Relaxed structures from a DFT study of these cases:
- an In dangling bond (backed by two P and one O) with added F near the interface of Al2O3 on In-terminated InP(001)
- an In dangling bond (backed by two P and one O) near the interface of Al2O3 on In-terminated InP(001)

They can include metastable forms and reference structures, such as a clean host or a free molecule. Learned potentials proposed many of the starting structures, and made any amorphous part.

A periodic cell (Al58FHIn56O98P48, charge -2), relaxed in r2SCAN:
262
Lattice="11.8136 0 0 0 11.8136 0 0.3338 0.4991 31.6408" pbc="T T T"
In 0.445 0.159 0.019
O 7.908 10.861 0.071
In 9.035 3.102 0.213
In 11.475 6.316 0.205
In 2.748 3.401 0.326
In 6.092 0.061 0.405
In 2.915 9.123 1.012
In 8.895 9.238 0.962
P 4.434 4.912 1.593
P 7.381 1.833 1.703
P 1.468 1.743 1.809
P 10.266 4.708 1.772
P 7.201 7.594 1.8
P 1.306 7.475 1.875
P 10.604 10.836 1.866
P 4.524 10.71 2.025
In 5.816 3.377 3.09
In 8.914 0.356 3.216
In 11.806 3.247 3.226
In 8.748 6.194 3.237
In 2.965 6.097 3.277
In 11.812 9.178 3.329
In 2.932 0.394 3.366
In 5.969 9.106 3.416
P 4.489 1.859 4.734
P 7.32 4.698 4.733
P 10.298 7.651 4.729
P 10.319 1.827 4.765
P 1.457 4.682 4.777
P 4.365 7.665 4.787
P 1.516 10.626 4.804
P 7.452 10.69 4.764
In 5.937 0.341 6.203
In 11.801 0.311 6.203
In 2.966 3.247 6.236
In 8.827 3.274 6.223
In 5.885 6.198 6.215
In 11.796 6.199 6.204
In 8.876 9.159 6.219
In 2.963 9.159 6.287
P 1.484 1.763 7.705
P 7.389 1.789 7.731
P 4.431 4.724 7.722
P 10.322 4.736 7.706
P 1.458 7.668 7.714
P 7.378 7.684 7.69
P 10.348 10.632 7.704
P 4.463 10.663 7.703
In 2.962 0.292 9.179
In 8.873 0.294 9.173
In 11.812 3.249 9.158
In 5.917 3.267 9.195
In 2.945 6.195 9.172
In 8.857 6.219 9.17
In 5.913 9.163 9.169
In 11.807 9.151 9.181
P 4.445 7.656 10.642
P 4.442 1.774 10.656
P 10.357 1.764 10.656
P 1.462 4.733 10.653
P 7.399 4.747 10.669
P 10.347 7.665 10.671
P 1.468 10.631 10.652
P 7.399 10.624 10.652
In 5.951 0.319 12.119
In 2.948 3.252 12.1
In 8.899 3.273 12.111
In 2.925 9.106 12.075
In 8.858 9.134 12.126
In 11.814 0.281 12.154
In 5.926 6.21 12.155
In 11.813 6.187 12.168
P 4.431 10.587 13.48
P 1.472 1.807 13.593
P 7.437 1.816 13.591
P 4.435 4.703 13.593
P 1.478 7.68 13.639
P 10.304 10.612 13.616
P 10.365 4.686 13.665
P 7.441 7.642 13.651
In 2.999 0.276 14.925
In 5.942 9.22 14.988
In 8.89 0.345 15.096
In 5.9 3.22 15.076
In 2.937 6.132 15.07
In 11.715 9.087 15.104
In 11.843 3.23 15.184
In 8.907 6.141 15.176
P 4.572 7.598 16.436
P 1.397 10.734 16.384
P 4.599 1.521 16.452
P 7.237 10.822 16.486
P 1.497 4.745 16.632
P 10.454 1.648 16.683
P 7.381 4.642 16.656
P 10.434 7.529 16.716
In 2.849 9.013 17.463
In 8.766 9.173 17.551
In 3.008 2.992 17.651
In 6.256 6.481 17.996
In 8.839 3.037 18.058
In 0.366 0.394 18.232
O 1.384 7.817 18.383
In 6.015 0.408 18.472
In 11.948 6.068 18.485
O 7.258 8.142 18.618
F 10.11 4.68 18.659
O 1.515 2.025 18.796
O 7.826 1.462 19.126
O 4.428 3.277 19.161
O 2.589 10.063 19.319
O 8.585 10.251 19.403
O 3.482 5.997 19.663
O 4.243 0.635 19.753
Al 1.234 8.873 19.764
O 5.56 10.192 19.857
O 0.796 4.611 19.955
Al 4.64 4.778 19.999
O 6.13 5.766 19.99
Al 7.09 9.308 19.951
O 11.351 9.303 20.007
O 11.545 11.752 20.146
Al 1.119 2.917 20.249
Al 10.08 10.651 20.348
Al 3.907 10.783 20.303
Al 4.339 2.182 20.741
O 11.679 6.932 20.671
Al 7.965 1.4 20.935
O 11.38 2.463 20.96
O 6.232 2.122 21.099
Al 3.11 6.774 21.136
O 2.228 8.259 21.117
O 9.521 0.446 21.344
O 2.589 2.892 21.252
Al 0.464 5.496 21.421
O 7.142 8.217 21.399
Al 6.2 6.688 21.549
Al 10.909 8.328 21.531
O 8.525 3.067 21.633
O 4.755 3.973 21.589
O 9.531 9.574 21.668
Al 11.347 0.805 21.828
O 3.136 10.598 21.985
Al 10.249 3.253 22.107
Al 6.66 3.641 22.1
O 7.29 11.899 22.095
O 2.135 5.63 22.152
O 4.544 6.894 22.159
O 4.257 1.117 22.332
O 10.925 4.87 22.405
O 1.227 0.875 22.541
Al 3.056 4.039 22.602
O 6.899 5.399 22.554
Al 2.124 9.209 22.631
O 9.813 7.372 22.65
Al 8.422 8.554 22.708
O 0.304 9.033 22.692
Al 5.939 1.013 22.772
Al 8.924 11.46 22.998
Al 2.834 12.089 22.988
O 10.814 11.445 23.249
O 10.96 2.239 23.388
O 6.481 2.624 23.536
Al 10.226 6 23.648
O 1.583 3.695 23.763
O 2.855 8.068 23.802
O 4.132 4.708 23.874
O 8.483 9.953 23.897
Al 1.037 1.999 23.958
Al 3.785 6.523 23.976
O 7.556 7.663 24.032
Al 11.744 10.197 24.005
O 8.771 1.092 24.112
Al 7.213 5.965 24.243
O 1.76 10.304 24.247
O 8.908 5.139 24.402
O 2.768 1.211 24.525
O 6.107 12.19 24.543
O 11.701 6.325 24.595
Al 7.269 1.692 24.782
Al 1.157 5.061 24.889
O 5.262 6.775 24.905
Al 10.265 1.562 25.042
Al 2.377 8.948 25.267
Al 8.125 8.904 25.316
O 12.045 1.357 25.386
Al 5.01 4.563 25.406
O 6.763 4.711 25.405
O 2.599 5.9 25.408
O 10.964 9.512 25.423
O 6.309 9.51 25.587
O 9.419 7.527 25.743
Al 8.504 4.063 25.841
O 10.193 3.254 25.901
Al 11.347 7.726 25.884
Al 6.018 11.192 26.014
Al 3.657 1.379 26.056
O 4.594 2.94 26.116
Al 5.368 8.111 26.095
O 7.783 2.444 26.235
O 1.224 8.271 26.384
O 3.701 8.728 26.382
O 9.701 12.195 26.412
O 1.014 4.234 26.458
O 4.514 11.772 26.703
O 8.555 9.658 26.913
Al 10.236 10.46 26.908
Al 0.716 0.933 26.998
O 4.507 5.284 27.05
Al 11.363 3.555 27.224
Al 2.607 5.047 27.174
O 11.093 6.508 27.21
Al 9.328 6.593 27.237
O 6.573 7.399 27.239
O 12.036 11.128 27.242
O 2.358 1.417 27.295
O 8.712 4.962 27.374
O 6.887 12.03 27.351
Al 8.417 1.156 27.508
Al 2.571 8.052 27.771
Al 4.834 3.588 27.889
O 11.494 1.96 28.006
O 1.903 6.385 28.13
Al 5.599 6.256 28.29
Al 7.625 8.783 28.269
O 3.085 3.75 28.369
O 10.78 9.394 28.442
O 4.148 7.497 28.527
Al 5.354 12.098 28.514
O 4.872 2.011 28.606
O 6.261 4.513 28.576
Al 12.062 6.099 28.595
O 6.053 9.625 28.627
O 8.807 2.537 28.659
O 8.837 7.416 28.656
Al 8.014 4.107 28.818
O 11.654 4.39 28.808
Al 0.353 10.375 28.813
Al 3.045 1.892 28.938
O 1.95 9.494 28.863
O 9.173 11.981 28.943
O 3.662 11.895 29.31
Al 10.484 1.306 29.362
Al 5.151 8.486 29.596
Al 9.979 8.364 29.702
O 11.439 7.086 29.834
O 8.421 9.463 29.782
O 6.122 7.023 29.907
O 11.684 11.751 29.873
Al 2.992 10.465 29.968
Al 8.017 11.14 29.976
O 6.433 11.991 29.986
O 1.715 2.13 30.12
Al 0.552 3.474 30.185
O 8.382 4.716 30.421
O 10.892 2.477 30.737
O 4.131 9.328 30.718
H 4.219 3.052 30.925
O 1.241 4.746 31.191
O 2.064 10.843 31.404
O 10.346 8.457 31.455
In 6.986 6.081 31.59

A periodic cell (Al58FHIn56O98P48, charge -1, net moment 1 μB), relaxed in r2SCAN:
262
Lattice="11.8136 0 0 0 11.8136 0 0.3338 0.4991 31.6408" pbc="T T T"
In 6.476 5.708 0
In 0.5 0.145 0.073
O 7.888 10.86 0.103
In 8.992 3.057 0.151
In 2.76 3.322 0.234
In 11.496 6.306 0.173
In 6.062 0.055 0.419
In 8.918 9.242 0.912
In 2.932 9.101 1.012
P 4.509 4.782 1.543
P 7.403 1.795 1.698
P 10.279 4.659 1.701
P 1.532 1.729 1.822
P 1.345 7.424 1.845
P 7.3 7.507 1.764
P 10.636 10.799 1.857
P 4.546 10.662 2.038
In 5.881 3.299 3.135
In 8.954 0.324 3.203
In 11.816 3.215 3.193
In 3.049 6.082 3.221
In 8.832 6.114 3.25
In 0.035 9.128 3.314
In 2.965 0.35 3.388
In 5.972 9.012 3.372
P 4.529 1.805 4.739
P 10.355 1.794 4.747
P 1.531 4.64 4.694
P 7.365 4.661 4.734
P 10.346 7.602 4.71
P 7.493 10.595 4.687
P 4.407 7.604 4.776
P 1.54 10.578 4.791
In 5.988 0.252 6.172
In 11.83 0.27 6.197
In 2.994 3.208 6.223
In 8.869 3.227 6.228
In 5.929 6.147 6.23
In 11.869 6.145 6.167
In 8.914 9.107 6.205
In 2.991 9.116 6.274
P 1.513 1.726 7.682
P 7.422 1.723 7.696
P 4.456 4.679 7.707
P 10.377 4.699 7.671
P 1.495 7.621 7.691
P 7.415 7.648 7.676
P 4.499 10.612 7.677
P 10.374 10.59 7.68
In 8.904 0.249 9.17
In 2.996 0.252 9.161
In 5.946 3.206 9.172
In 11.844 3.209 9.155
In 2.977 6.154 9.171
In 8.904 6.177 9.153
In 5.944 9.121 9.168
In 11.835 9.107 9.164
P 4.466 1.734 10.638
P 10.381 1.729 10.639
P 1.487 4.697 10.64
P 7.428 4.702 10.627
P 4.47 7.621 10.629
P 1.495 10.594 10.623
P 7.423 10.589 10.641
P 10.376 7.629 10.653
In 11.841 0.244 12.141
In 5.973 0.283 12.116
In 2.973 3.216 12.093
In 8.918 3.238 12.101
In 5.957 6.165 12.136
In 2.946 9.075 12.068
In 8.882 9.097 12.119
In 11.837 6.153 12.164
P 4.447 10.558 13.47
P 1.488 1.776 13.577
P 7.451 1.79 13.58
P 4.456 4.674 13.577
P 10.379 4.657 13.65
P 7.457 7.607 13.631
P 1.496 7.653 13.628
P 10.325 10.583 13.598
In 3.016 0.251 14.92
In 5.961 9.189 14.979
In 8.905 0.312 15.085
In 5.912 3.193 15.075
In 2.957 6.106 15.062
In 11.731 9.062 15.1
In 11.856 3.201 15.175
In 8.922 6.115 15.168
P 4.581 7.576 16.432
P 1.41 10.713 16.376
P 4.6 1.505 16.453
P 7.241 10.804 16.473
P 7.391 4.623 16.646
P 1.503 4.726 16.62
P 10.461 1.625 16.671
P 10.436 7.513 16.709
In 2.86 8.993 17.469
In 8.767 9.16 17.549
In 3.006 2.976 17.654
In 6.27 6.462 17.993
In 8.847 3.018 18.051
In 0.378 0.379 18.223
O 1.378 7.81 18.38
In 6.012 0.401 18.479
In 11.948 6.057 18.471
F 10.116 4.67 18.636
O 7.256 8.132 18.617
O 1.503 2.022 18.802
O 7.815 1.47 19.135
O 4.417 3.278 19.166
O 2.575 10.065 19.312
O 8.568 10.252 19.395
O 3.466 6 19.66
O 4.233 0.64 19.767
Al 1.218 8.872 19.755
Al 7.076 9.305 19.943
O 5.545 10.19 19.853
O 0.776 4.613 19.958
Al 4.624 4.783 19.998
O 6.119 5.766 19.992
O 11.337 9.309 19.997
O 11.527 11.757 20.136
Al 1.105 2.92 20.253
Al 10.061 10.654 20.339
Al 3.891 10.787 20.3
Al 4.326 2.188 20.747
O 11.666 6.942 20.67
Al 7.949 1.418 20.943
O 11.371 2.469 20.985
O 6.217 2.14 21.113
Al 3.091 6.782 21.129
O 2.214 8.27 21.112
O 9.505 0.458 21.343
O 2.575 2.9 21.256
Al 0.443 5.505 21.42
O 7.126 8.226 21.402
Al 6.184 6.697 21.546
Al 10.893 8.335 21.525
O 8.51 3.081 21.647
O 4.738 3.99 21.595
O 9.519 9.579 21.66
Al 11.338 0.798 21.806
O 3.114 10.618 21.983
Al 10.234 3.262 22.122
Al 6.647 3.662 22.106
O 7.279 11.93 22.121
O 2.116 5.642 22.152
O 4.525 6.904 22.154
O 4.242 1.137 22.353
O 10.903 4.886 22.41
O 1.203 0.894 22.551
Al 3.041 4.053 22.599
O 6.885 5.42 22.569
Al 2.108 9.223 22.621
O 9.794 7.385 22.655
Al 8.408 8.573 22.706
O 0.289 9.045 22.687
Al 5.924 1.042 22.789
Al 8.915 11.492 23.004
Al 2.813 12.106 22.994
O 10.805 11.467 23.238
O 10.934 2.291 23.435
O 6.467 2.655 23.551
Al 10.2 6.01 23.649
O 1.567 3.713 23.768
O 2.841 8.087 23.797
O 4.112 4.726 23.878
O 8.48 9.979 23.893
Al 0.998 2.025 23.957
Al 3.771 6.543 23.962
O 7.545 7.695 24.046
Al 11.729 10.215 23.991
O 8.768 1.106 24.142
O 1.741 10.319 24.247
Al 7.183 5.998 24.257
O 2.743 1.216 24.541
O 8.886 5.18 24.452
O 6.098 0.415 24.573
O 11.671 6.351 24.601
Al 7.268 1.726 24.79
Al 1.131 5.085 24.877
O 5.252 6.812 24.884
Al 10.236 1.618 25.083
Al 8.118 8.944 25.312
Al 2.357 8.961 25.26
O 12.02 1.413 25.411
Al 4.986 4.567 25.401
O 6.732 4.75 25.432
O 2.568 5.93 25.397
O 10.949 9.55 25.421
O 6.307 9.554 25.596
O 9.396 7.58 25.769
Al 8.461 4.113 25.901
Al 11.318 7.753 25.882
O 10.154 3.3 25.974
Al 6.035 11.235 26.046
Al 3.65 1.39 26.056
O 4.565 2.962 26.131
Al 5.361 8.148 26.062
O 7.762 2.483 26.244
O 1.201 8.301 26.392
O 3.686 8.737 26.378
O 9.686 0.45 26.479
O 0.994 4.263 26.459
O 4.524 11.805 26.735
O 8.543 9.715 26.913
Al 10.223 10.509 26.888
Al 0.717 0.96 26.995
O 4.463 5.316 27.031
Al 11.364 3.573 27.244
Al 2.581 5.07 27.151
O 11.059 6.52 27.205
Al 9.294 6.632 27.248
O 12.031 11.158 27.241
O 2.355 1.43 27.307
O 6.528 7.446 27.254
O 8.62 5.032 27.441
O 6.895 12.07 27.4
Al 8.385 1.27 27.581
Al 2.561 8.069 27.759
Al 4.785 3.629 27.897
O 11.503 1.977 28.044
O 1.892 6.407 28.119
Al 5.526 6.313 28.279
Al 7.622 8.847 28.267
O 3.041 3.777 28.378
O 10.778 9.416 28.423
Al 5.354 12.143 28.527
O 4.859 2.054 28.62
O 6.138 4.608 28.647
Al 12.051 6.118 28.568
O 4.12 7.53 28.555
O 6.054 9.68 28.634
O 8.812 7.464 28.67
O 8.551 2.657 28.75
O 11.637 4.414 28.825
Al 0.379 10.355 28.777
Al 3.039 1.906 28.939
Al 7.868 4.236 28.906
O 1.969 9.508 28.865
O 9.192 12.104 29.024
O 3.658 11.928 29.331
Al 10.632 1.213 29.419
Al 5.142 8.545 29.58
Al 9.984 8.395 29.685
O 11.44 7.101 29.814
O 8.444 9.533 29.775
O 6.101 7.087 29.929
O 11.769 11.701 29.9
Al 2.994 10.492 29.977
Al 8.021 11.204 29.992
O 6.423 12.023 30.011
O 1.719 2.141 30.145
Al 0.553 3.486 30.178
O 8.135 4.829 30.596
O 10.899 2.471 30.73
O 4.145 9.365 30.724
H 4.271 2.988 30.883
O 1.269 4.739 31.19
O 10.365 8.457 31.434
O 2.094 10.84 31.438

A periodic cell (Al58FHIn56O98P48, charge +1, net moment 1 μB), relaxed in r2SCAN:
262
Lattice="11.8136 0 0 0 11.8136 0 0.3338 0.4991 31.6408" pbc="T T T"
In 6.455 5.707 -0.001
In 0.503 0.147 0.058
In 8.985 3.042 0.135
O 7.877 10.863 0.102
In 2.749 3.297 0.204
In 11.506 6.285 0.159
In 6.049 0.052 0.409
In 8.908 9.232 0.873
In 2.931 9.094 0.999
P 4.506 4.755 1.541
P 7.402 1.782 1.698
P 10.277 4.645 1.693
P 1.535 1.72 1.824
P 1.349 7.412 1.842
P 7.306 7.492 1.761
P 10.63 10.782 1.845
P 4.546 10.65 2.04
In 5.885 3.284 3.134
In 8.955 0.309 3.189
In 11.81 3.204 3.183
In 3.056 6.075 3.21
In 8.839 6.1 3.242
In 11.845 9.115 3.3
In 2.964 0.336 3.384
In 5.971 8.996 3.36
P 4.528 1.792 4.742
P 10.353 1.78 4.746
P 1.532 4.631 4.687
P 7.369 4.652 4.736
P 10.348 7.591 4.711
P 7.491 10.581 4.683
P 4.41 7.591 4.779
P 1.535 10.564 4.789
In 5.989 0.238 6.171
In 11.829 0.259 6.193
In 2.993 3.199 6.221
In 8.87 3.215 6.227
In 5.931 6.136 6.231
In 11.872 6.134 6.166
In 8.915 9.098 6.202
In 2.989 9.103 6.271
P 1.512 1.717 7.684
P 7.422 1.712 7.701
P 4.454 4.671 7.71
P 10.379 4.688 7.676
P 1.495 7.611 7.698
P 7.416 7.639 7.68
P 4.495 10.599 7.682
P 10.374 10.581 7.684
In 2.994 0.244 9.166
In 8.905 0.239 9.176
In 5.944 3.197 9.176
In 11.847 3.2 9.161
In 2.978 6.144 9.181
In 8.906 6.169 9.158
In 5.944 9.109 9.176
In 11.833 9.098 9.171
P 4.463 1.727 10.644
P 10.383 1.72 10.646
P 7.425 4.697 10.633
P 4.472 7.611 10.641
P 1.491 10.588 10.632
P 7.424 10.578 10.649
P 1.487 4.689 10.652
P 10.375 7.621 10.664
In 5.973 0.276 12.124
In 2.973 3.207 12.108
In 8.92 3.233 12.106
In 2.945 9.069 12.08
In 8.882 9.089 12.134
In 11.842 0.24 12.158
In 11.837 6.146 12.18
In 5.96 6.159 12.154
P 4.446 10.555 13.477
P 1.489 1.772 13.596
P 7.45 1.785 13.579
P 4.459 4.663 13.591
P 1.497 7.648 13.637
P 10.321 10.578 13.612
P 10.376 4.65 13.659
P 7.458 7.604 13.652
In 3.021 0.244 14.942
In 5.953 9.19 14.998
In 8.903 0.314 15.095
In 5.915 3.182 15.089
In 2.956 6.098 15.079
In 11.737 9.059 15.118
In 11.854 3.201 15.197
In 8.923 6.103 15.187
P 4.585 7.57 16.436
P 1.411 10.712 16.385
P 4.607 1.5 16.468
P 7.235 10.814 16.48
P 1.498 4.727 16.63
P 10.464 1.609 16.678
P 7.381 4.62 16.657
P 10.431 7.512 16.714
In 2.867 8.986 17.477
In 8.773 9.166 17.568
In 3.011 2.983 17.679
In 8.834 2.998 18.022
In 6.268 6.471 18.018
In 0.397 0.368 18.25
O 1.369 7.823 18.37
In 6.011 0.388 18.504
In 11.947 6.069 18.503
F 10.086 4.612 18.63
O 7.252 8.15 18.617
O 1.499 2.029 18.8
O 7.802 1.477 19.123
O 4.431 3.294 19.161
O 2.591 10.072 19.302
O 8.572 10.277 19.383
O 4.236 0.662 19.743
O 3.47 6.013 19.651
Al 1.217 8.886 19.752
O 5.578 10.261 19.812
O 0.77 4.617 19.953
Al 4.623 4.795 20.007
O 6.122 5.774 19.998
Al 7.09 9.325 19.951
O 11.334 9.317 19.981
O 11.534 11.765 20.146
Al 1.1 2.924 20.258
Al 10.064 10.669 20.347
Al 3.893 10.812 20.299
O 11.651 6.936 20.645
Al 4.331 2.202 20.756
Al 7.946 1.427 20.948
O 11.362 2.477 20.974
O 6.217 2.145 21.102
Al 3.088 6.786 21.127
O 2.208 8.272 21.1
O 2.577 2.909 21.247
O 9.5 0.464 21.334
Al 0.437 5.509 21.423
O 7.112 8.245 21.398
Al 10.885 8.336 21.515
O 8.508 3.087 21.633
O 4.737 3.991 21.594
Al 6.183 6.707 21.558
O 9.507 9.572 21.638
Al 11.332 0.819 21.827
O 3.117 10.62 21.966
Al 10.23 3.272 22.119
Al 6.646 3.667 22.108
O 2.11 5.645 22.139
O 4.521 6.908 22.149
O 7.274 11.932 22.113
O 4.242 1.126 22.338
O 10.898 4.893 22.41
O 1.207 0.902 22.547
Al 3.034 4.06 22.603
O 6.884 5.425 22.569
O 9.793 7.388 22.645
Al 2.106 9.225 22.614
Al 8.407 8.577 22.706
O 0.285 9.049 22.671
Al 5.921 1.037 22.798
Al 8.909 11.502 23.009
Al 2.81 12.1 22.997
O 10.799 11.464 23.225
O 10.933 2.279 23.416
O 6.466 2.653 23.545
Al 10.194 6.02 23.654
O 1.562 3.721 23.762
O 2.839 8.091 23.788
O 4.11 4.731 23.874
O 8.483 9.984 23.887
Al 1.007 2.029 23.959
Al 3.769 6.548 23.97
O 7.544 7.7 24.039
Al 11.727 10.216 23.98
O 8.764 1.116 24.14
O 1.745 10.327 24.226
Al 7.179 6.004 24.26
O 2.747 1.222 24.536
O 8.883 5.184 24.451
O 6.099 0.418 24.573
O 11.672 6.36 24.594
Al 7.263 1.733 24.797
Al 1.128 5.094 24.877
O 5.258 6.815 24.882
Al 10.233 1.624 25.084
Al 8.121 8.95 25.311
Al 2.361 8.97 25.252
O 12.018 1.42 25.406
Al 4.985 4.568 25.399
O 6.73 4.748 25.429
O 2.569 5.936 25.392
O 10.95 9.557 25.413
O 6.313 9.558 25.597
O 9.396 7.584 25.762
Al 8.46 4.119 25.901
Al 11.321 7.762 25.877
O 10.155 3.306 25.967
Al 6.036 11.238 26.049
Al 3.651 1.394 26.056
O 4.564 2.965 26.131
Al 5.367 8.152 26.06
O 7.762 2.489 26.25
O 1.205 8.312 26.385
O 3.691 8.744 26.368
O 9.685 0.459 26.479
O 0.995 4.269 26.458
O 4.524 11.81 26.736
O 8.549 9.718 26.914
Al 10.226 10.515 26.885
Al 0.715 0.967 26.992
O 4.463 5.319 27.028
Al 2.583 5.075 27.148
Al 11.362 3.581 27.239
O 11.06 6.527 27.197
Al 9.295 6.636 27.243
O 12.028 11.165 27.236
O 2.353 1.436 27.304
O 6.533 7.45 27.255
O 8.621 5.035 27.443
O 6.895 12.076 27.402
Al 8.384 1.277 27.584
Al 2.566 8.077 27.751
Al 4.784 3.635 27.896
O 11.507 1.986 28.046
O 1.898 6.415 28.113
Al 5.526 6.318 28.274
Al 7.636 8.848 28.27
O 3.04 3.783 28.381
O 10.785 9.417 28.422
O 4.128 7.542 28.548
Al 5.352 12.155 28.523
O 4.858 2.063 28.623
O 6.136 4.615 28.65
Al 12.057 6.124 28.554
O 6.076 9.684 28.648
O 8.819 7.464 28.671
O 8.555 2.665 28.765
O 11.635 4.423 28.822
Al 0.384 10.358 28.769
Al 3.039 1.911 28.933
Al 7.864 4.244 28.907
O 1.974 9.515 28.86
O 9.188 12.106 29.024
O 3.656 11.938 29.333
Al 10.629 1.215 29.412
Al 5.148 8.551 29.578
Al 9.998 8.389 29.681
O 11.457 7.105 29.807
O 8.461 9.532 29.79
O 6.096 7.087 29.936
O 11.773 11.707 29.895
Al 2.996 10.497 29.972
Al 8.014 11.202 29.984
O 6.419 12.03 30.009
O 1.729 2.156 30.157
Al 0.548 3.49 30.168
O 8.113 4.83 30.614
O 10.899 2.471 30.729
O 4.149 9.372 30.722
H 4.302 2.981 30.894
O 1.261 4.736 31.197
O 10.367 8.428 31.439
O 2.096 10.841 31.438
